{"formula": "tetragonal ZrIn2(116) surface", "sg": "I41/amd", "xc": "r²SCAN", "vacuum work function [eV]": 4.21}